Calculated properties

According to r2SCAN, with independent particles, CaCd$_4$In (P6/mmm) has a film's extinction coefficient k at 193 nm of 1.49, a film's refractive index n at 193 nm of 0.38 and a thickness for an optical density of 3 at 193 nm of 81 nm.